First-principles data

When ScNbF8 in Amm2, no. 38 is calculated with evGW0@r2SCAN, the photon energy at which the absorption coefficient reaches 10 μm⁻¹ is 9.590 eV, the R at 589 nm is 4.560 %, the index of refraction at 589 nm is 1.543, the extinction coefficient k at 589 nm is 0.000, the index of refraction at 193 nm is 1.642 and the extinction coefficient k at 193 nm is 0.000.
We ran PBE0 on LaScAl2O6 in P-3m1, no. 164 (+0.5% uniaxial strain along [11-20]) and found that its photon energy at which the absorption coefficient reaches 10 μm⁻¹ is 6.308 eV, its R at 589 nm is 9.191 %, its index of refraction at 589 nm is 1.870, its extinction coefficient k at 589 nm is 0.000, its index of refraction at 193 nm is 2.314 and its extinction coefficient k at 193 nm is 0.201.
When Mg2Ge3ZnO6 in Pm is calculated with r2SCAN+rVV10, the photon energy at which the absorption coefficient reaches 10 μm⁻¹ is 2.192 eV, the R at 589 nm is 23.04 %, the index of refraction at 589 nm is 2.816, the extinction coefficient k at 589 nm is 0.272, the index of refraction at 193 nm is 2.208 and the extinction coefficient k at 193 nm is 1.267.
We ran PBEsol on chalcopyrite magnesium silicon phosphide (+1% uniaxial strain along [100]) and found that its photon energy at which the absorption coefficient reaches 10 μm⁻¹ is 2.630 eV, its R at 589 nm is 32.85 %, its index of refraction at 589 nm is 3.685, its extinction coefficient k at 589 nm is 0.044, its index of refraction at 193 nm is 1.453 and its extinction coefficient k at 193 nm is 2.600.
We ran DD-r2SCANH on Sr3Pb5O8 in I4mm, no. 107 and found that its photon energy at which the absorption coefficient reaches 10 μm⁻¹ is 3.515 eV, its R at 589 nm is 17.08 %, its index of refraction at 589 nm is 2.409, its extinction coefficient k at 589 nm is 0.000, its index of refraction at 193 nm is 2.134 and its extinction coefficient k at 193 nm is 1.454.
When Pb2ZnF6 in I4/mmm, no. 139 (on the lattice of Ba2ZnF6) is calculated with PBEsol, the photon energy at which the absorption coefficient reaches 10 μm⁻¹ is 4.740 eV, the R at 589 nm is 10.45 %, the index of refraction at 589 nm is 1.955, the extinction coefficient k at 589 nm is 0.000, the index of refraction at 193 nm is 2.076 and the extinction coefficient k at 193 nm is 0.834.
When LiSeAsS in Cm, no. 8 (+1% biaxial strain in the (100) plane, other dimensions held) is calculated with MN12-SX, the photon energy at which the absorption coefficient reaches 10 μm⁻¹ is 1.084 eV, the R at 589 nm is 34.42 %, the index of refraction at 589 nm is 2.768, the extinction coefficient k at 589 nm is 1.639, the index of refraction at 193 nm is 2.059 and the extinction coefficient k at 193 nm is 1.339.
When CrSn2O6 in P42/mnm is calculated with r²SCAN, the photon energy at which the absorption coefficient reaches 10 μm⁻¹ is 1.496 eV, the index of refraction at 589 nm is 1.989, the index of refraction at 193 nm is 1.958 and the extinction coefficient k at 193 nm is 1.164.